Computed values

At the PBEsol level, RuY$_{2}$LiO$_{6}$ (space group C2/m) shows a mean distance d$_{avg}$ of the 5 nearest atoms from the Y site of 2.266 Å.